Calculated properties

GeSiW6 in #200 / SevenNet-0 (machine-learned potential) / GH 81.09 GPa / VRH Young's modulus 222.0 GPa / C11 500.1 GPa / C12 172.7 GPa / C44 48.56 GPa / VRH Poisson's ratio 0.369
TaW4Nb in P-3m1 / HSE06 hybrid DFT / cell volume per atom 16.4 Å3/atom
AlI4Na in #82 / mBJ (remark: doubtful) / hole effective mass mh* harmonically averaged over directions 2.946 mₑ
FrInO2 in #122, ε_[100] = +1%, uniaxial / DFT (PBEsol) / static εr 13.9
Mg4GaNbO8 in F-43m / PET-MAD-S 1.6 (machine-learned potential) / longitudinal wave speed cL in a polycrystal 7.717 km s⁻¹ / speed of sound (shear waves, polycrystal) 4.272 km s⁻¹ / elastic Debye temperature θD 643.9 K
ZrSi5C6 in R3 / r2SCAN meta-GGA / heat of formation -0.25 eV per atom
CoTe in P63/mmc, on the lattice of CrTe / DFT (PBEsol) / near-Fermi-level density of states (DOS, window half-width ≈ 0.2 eV) 1.173 states/eV per atom / average vF 2.636 10⁵ m/s / spin polarisation near the Fermi level -38.45 % / highest spin moment of any atom 0.884 μB
F2Fe2OPb2S2 in #139, at 2 GPa / r2SCAN meta-GGA / highest spin moment of any atom 3.405 μB